Calculated properties

With PBE0@PBE, we obtain for B1 lead telluride a calculated smallest direct gap of 1.575 eV. As measured, it has a smallest direct gap of 0.32 eV (rocksalt, 300 K).
Calculations on HgGaSeTe (C2) (on the lattice of InGaSeTe) with HSE06@PBE yield a calculated smallest direct gap of 1.797 eV.
Calculations on monoclinic ZrGe3Si2N8 (Pm, #6) with HSE06@PBE yield a calculated smallest direct gap of 3.505 eV.
Calculations on hexagonal diamond silicon (P63/mmc, #194) (uniaxial ε_[1-100] = +1%, ε_⊥ = 0) with PBEsol yield a calculated smallest direct gap of 0.844 eV. In experiments on Si (Fd-3m), the smallest direct gap is 3.35 eV (298 K, unstrained, E0' transition at zone centre).
With LDA, we obtain for hexagonal AlBNP (P-6m2, #187) (remark: doubtful: the gap is so narrow that the bands may be crossed or inverted) a calculated smallest direct gap of 0.409 eV.
Calculations on a sheet of SnPtS4 with LDA yield a calculated smallest direct gap of 1.659 eV.
Calculations on rhombohedral NaTaN2 (R-3m, #166) (+4.5% (0001) biaxial strain) with PBEsol yield a calculated smallest direct gap of 1.670 eV.
Calculations on orthorhombic PbSi3O8 (Cmmm, #65) with HSE06 yield a calculated smallest direct gap of 3.244 eV.